[r2SCAN] Y3Ni4Sn2 (C2/m): hyperbolic bandwidth = 0.00 eV, avg. Im ε_inter for λ from 800 to 2500 nm = 36
[r2SCAN+rVV10] In2 S3 Te1 Zn1 (P2/m): band gap pressure coefficient = 25.4 meV/GPa, computed band gap volume deformation potential = -0.85 eV, computed direct-gap volume deformation potential aV = -0.84 eV, bulk modulus B = 33.7 GPa